Ta₃AuC₂ (P-3m1, no. 164) by DFT-PBEsol => magnetic moment 0.00 μB per atom
NaLaMgTeO₆ (Pc, no. 7) by DFT-r2SCAN => magnetic moment 0.00 μB per atom
Rb₃Ta₂As₄O₁₂I (R-3, no. 148) by DFT-r2SCAN => magnetic moment 0.00 μB per atom
BaSn₂O₅ (Cmcm, no. 63) by DFT-HSE06 => magnetic moment 0.00 μB per atom
Y2O2S (P63/mmc) by DFT-r2SCAN => magnetic moment 0.00 μB per atom
Ag2TeF6 (P42/mnm) by r²SCAN+rVV10 => magnetic moment 0.00 μB per atom
Rb₂GeW₃O₁₂ (P4₃32, no. 212) by DFT-r2SCAN => magnetic moment 0.00 μB per atom
ZrTiCo2 (Fm-3m) by DFT-r2SCAN => magnetic moment 0.46 μB per atom
BaLaPd2As2O2 (Pmma) by DFT-r2SCAN => magnetic moment 0.00 μB per atom
Ca₂Ni₃ (R-3m, no. 166) by DFT-r2SCAN (remark: the magnetic order is undecided) => magnetic moment 0.10 μB per atom
LuPaO4 (P4/mmm) by DFT-r2SCAN => magnetic moment 0.00 μB per atom
KScSe₂ (P6₃/mmc, no. 194) by DFT-HSE06 => magnetic moment 0.00 μB per atom
IrCu₃H (Imma, no. 74) by DFT-r2SCAN => magnetic moment 0.00 μB per atom
Ba2Ca3O(O2)4 (C2) by DFT-r2SCAN => magnetic moment 0.00 μB per atom
Hf₂ON₂ (P1, no. 1) by r²SCAN+rVV10 => magnetic moment 0.00 μB per atom
ErMoO₄Cl (C2/m, no. 12) by r²SCAN+rVV10 (remark: 4f moments left out) => magnetic moment 0.00 μB per atom
Mg₂₄Zn₄V₃MoO₃₂ (P4/mmm, no. 123) by r²SCAN+U (remark: the magnetic order is undecided) => magnetic moment 0.02 μB per atom
Cs₃IrSn₁₂ (Fm-3, no. 202) by r²SCAN+rVV10 => magnetic moment 0.00 μB per atom
La₁₀Ir₂₃ (P-3m1, no. 164) by DFT-r2SCAN => magnetic moment 0.00 μB per atom
Hg₃PtAu₂Ir₂Te₆ (Cmcm, no. 63) by DFT-r2SCAN => magnetic moment 0.00 μB per atom
Zr2CO2 (P-3m1) by DFT-r2SCAN => magnetic moment 0.00 μB per atom
PbMo₂O₅(SeO₃)₂ (P-1, no. 2) by r²SCAN+rVV10 => magnetic moment 0.00 μB per atom
CoPt6 (P-3m1) by DFT-r2SCAN (remark: the magnetic order is undecided) => magnetic moment 0.00 μB per atom
In₂Zr₈N₉ (P-6m2, no. 187) by DFT-r2SCAN => magnetic moment 0.00 μB per atom